DFT results

According to AM05, AuFeI4 (I-4) (remark: not the ground state) has a net magnetization of 0.8 Bohr magnetons per atom.

According to PET-OMat-S (machine-learned potential), Ni2Ga2Sn (P-3m1) has an E_f of -0.3 eV per atom.

According to SOGGA, CsNa2Bi (Fm-3m) (remark: without LO-TO splitting) has a highest-frequency Γ mode without LO–TO splitting of 121 1/cm.

At the DFT-PBEsol level, Ni5ZnSe (P4/mmm) (remark: without LO-TO splitting) shows a highest-frequency Γ mode without LO–TO splitting of 289 1/cm.

According to PBEsol+DMFT, CrMo2Fe6Si3 (Immm) has a max. long-lived d moment (PM state) of 1.918 μ_B and a max. d-shell μ_inst of 2.603 μ_B.

At the DFT-PBEsol level, Cd5Hg2S6Se (Imm2) (remark: without LO-TO splitting) shows a highest-frequency Γ mode without LO–TO splitting of 282 1/cm.

According to DFT (LDA), NaLiBaSnO4 (I-4) has a direction-averaged optical dielectric constant of 3.655, a static refractive index n(0) averaged over directions of 1.912 and a ne − no of 0.026.

According to revTPSS, ordered Ga1.5Al0.5NP (Cmm2) (remark: doubtful: it includes the strain energy of another functional's geometry) has an E_f of -0.3 eV per atom.

At the DFT (LDA) level, PbCdSnS3 (P3m1) (+1.5% biaxial strain in the (0001) plane) shows a computed VBM–CBM gap of 0.2 eV.

According to SOGGA11, NbAs (I4_1md) (+2.4% (100) biaxial strain) has a frequency of the lowest Γ-point optical mode (negative values denote imaginary frequencies) of 132.5 1/cm.

According to DFT-r2SCAN, In2GeTe (I-42d) (-0.8% (001) biaxial strain) has a V/N of 32 Å^3/atom.

At the r2SCAN-L level, InAg (P6_3/mmc) shows an electronic density of states near the Fermi level (within about 0.2 eV) of 0.451 states/eV per atom and a Fermi velocity averaged over the Fermi surface of 10.27 10⁵ m/s.

At the DFT-HSE06 level, CuBiTe (Pmn2_1) shows an E_f of 0.0 eV per atom.

At the vdW-DF-C09 level, SrLa2Al2 (Cmmm) shows an electronic density of states near the Fermi level (within about 0.2 eV) of 1.217 states/eV per atom.

At the DFT-r2SCAN level, Sn7Ge3PbSi (P3m1) shows a frequency of the lowest Γ-point optical mode (negative values denote imaginary frequencies) of 25.42 1/cm.

At the SevenNet-l3i5 (machine-learned potential) level, PbBiO2F (P2_1/m) shows a frequency of the lowest Γ-point optical mode (negative values denote imaginary frequencies) of 55.15 1/cm.

At the DFT-r2SCAN level, Hf3SiO8 (Immm) shows a frequency of the lowest Γ-point optical mode (negative values denote imaginary frequencies) of 58.09 1/cm, a direction-averaged optical dielectric constant of 4.274 and a static refractive index n(0) averaged over directions of 2.067.

At the LAK level, KCa2InCl6 (R3) (remark: doubtful: it includes the strain energy of another functional's geometry) shows an E_f of -2.4 eV per atom.

According to DFT-r2SCAN, AlB2-type MnB2 (P6/mmm) has a net magnetization of 0.0 Bohr magnetons per atom. As measured, MnB2 (P6/mmm) has a saturation moment per atom of 0.0833 μB (AlB2 type, bulk magnetic measurements).

At the DFT-PBEsol level, MgGeO3 ilmenite shows a direction-averaged optical dielectric constant of 3.673, a static refractive index n(0) averaged over directions of 1.917 and a ne − no of -0.091. When MgGeO3 (phase not stated) is measured, the refractive index is 1.759 (at 589 nm, greatest principal value).

According to SG4, MoTaV2Ge2 (P4mm) has a computed VBM–CBM gap of 0.0 eV.

According to DFT-PBEsol, W2Re (Cmmm) (remark: without LO-TO splitting) has a highest-frequency Γ mode without LO–TO splitting of 209 1/cm.

At the rVV10 level, ordered Zr0.75Ti0.25Te2 (R-3m) (remark: doubtful) shows an electronic density of states near the Fermi level (within about 0.4 eV) of 0.402 states/eV per atom.

According to OFR2, AgAl3 (P2_1/m) has a computed VBM–CBM gap of 0.0 eV.

According to LDA (VWN)+SOC, Au2Ag (I4/mmm) has an electronic density of states near the Fermi level (within about 0.2 eV) of 0.290 states/eV per atom and a Fermi velocity averaged over the Fermi surface of 11.49 10⁵ m/s.

According to DFT-PBEsol, MoRhNi (P6_3/mmc) has a net magnetization of 0.2 Bohr magnetons per atom.

At the SevenNet-l3i5 (machine-learned potential) level, K3AuO2 (Ibam) (remark: without LO-TO splitting) shows a highest-frequency Γ mode without LO–TO splitting of 408 1/cm.

According to SCAN, Pd3S2 (R32) has a computed VBM–CBM gap of 0.0 eV.

At the DFT-PBEsol level, Ga3Al2PAs4 (R3m) (-1.6% uniaxial strain along [11-20]) shows a strain-induced change in total energy of 2.079 meV atom⁻¹ and a tension-positive uniaxial stress of -1.889 GPa.

According to PET-OMat-S (machine-learned potential), PbCdSn2Sb4 (I-4) (+1.6% biaxial strain in the (001) plane, other dimensions held) has a frequency of the lowest Γ-point optical mode (negative values denote imaginary frequencies) of 25.76 1/cm.

According to DFT-r2SCAN, ordered NaGaTe0.5Se1.5 (C2) has an effective mass of electrons of 0.24 mₑ.

According to HSEsol, Zr2TeSe6 (C2/m) has a computed VBM–CBM gap of 1.1 eV.